DFT results

| Formula | Symmetry | Case | Functional | Remark | Result |
|---|---|---|---|---|---|
| GaCa | Cmcm | (100) face, d_slab = 5.9 Å | DFT-PBEsol | - | mean distance to the nearest neighbour 2.827 Å; distance between the film's outermost nuclei 3.934 Å; shortest distance between two atoms 2.571 Å |
| δ-WN | P-6m2 | (11-20) surface, 5.7 Å film | DFT-PBEsol | - | mean distance to the nearest neighbour 2.089 Å; distance between the film's outermost nuclei 4.093 Å; shortest distance between two atoms 2.068 Å |
| NbTiSi4 | F222 | (110) face, d_slab = 6.3 Å | DFT-PBE | - | mean distance to the nearest neighbour 2.459 Å; distance between the film's outermost nuclei 5.654 Å; shortest distance between two atoms 2.392 Å |
| alpha-quartz-type gallium orthoarsenate | P3_121 | - | DFT-r2SCAN | doubtful: two programs disagree under PBEsol | mean distance to the nearest neighbour 1.708 Å; mean distance from As to its 4 nearest neighbours 1.684 Å |
| alpha-Ga2O3 | R-3c | (10-11) surface, 8.4 Å film | DFT-PBE | - | mean distance to the nearest neighbour 1.867 Å; distance between the film's outermost nuclei 8.207 Å; shortest distance between two atoms 1.807 Å |
| FeB-type TiSi | Pnma | (100) surface, 6.5 Å film | DFT-PBE | - | mean distance to the nearest neighbour 2.451 Å; distance between the film's outermost nuclei 4.855 Å; shortest distance between two atoms 2.385 Å |
| Cu2Rh | I4/mmm | (001) face, d_slab = 5.5 Å | DFT-PBE | - | mean distance to the nearest neighbour 2.603 Å; distance between the film's outermost nuclei 3.599 Å; shortest distance between two atoms 2.603 Å |
| WHfO4 | Cmmm | (010) face, d_slab = 14.0 Å | DFT-PBE | - | mean distance to the nearest neighbour 2.012 Å; distance between the film's outermost nuclei 13.18 Å; shortest distance between two atoms 1.911 Å |
| TaScB2 | Pmn2_1 | (100) face, d_slab = 9.4 Å | DFT-PBEsol | - | mean distance to the nearest neighbour 2.070 Å; distance between the film's outermost nuclei 8.269 Å; shortest distance between two atoms 1.737 Å |
| MoSi2 (moly disilicide) | - | slab model of the (100) surface, ≈8 Å thick, Mo → Nb substitution at the outermost Mo sites | DFT-PBEsol | - | mean distance to the nearest neighbour 2.583 Å; height between the outermost atoms 6.436 Å; distance from a replaced site to the nearest atom of the rest of the film 2.619 Å |
| CuCoFe2 | Pmmm | (110) face, d_slab = 6.0 Å | DFT (LDA) | - | mean distance to the nearest neighbour 2.391 Å; distance between the film's outermost nuclei 4.136 Å; shortest distance between two atoms 2.339 Å |
| GaInNSb | R3m | (11-20) face, d_slab = 7.7 Å | DFT-PBEsol | - | mean distance to the nearest neighbour 2.138 Å; distance between the film's outermost nuclei 7.242 Å; shortest distance between two atoms 1.863 Å |